Calculated properties

compound  space group  functional  hole mass (harmonic mean over directions) [m_e]
Pb4S2TeSe  Pm  LDA  0.214
ordered Sn0.25Si0.75O2  Immm, no. 71  r²SCAN  1.351